{"formula": "ScRuZn2", "sg": "Fm-3m", "xc": "r2SCAN", "electronic DOS in a window of about ±0.2 eV centered on the Fermi energy [states/eV per atom]": 0.977, "average Fermi velocity [10⁵ m/s]": 3.722}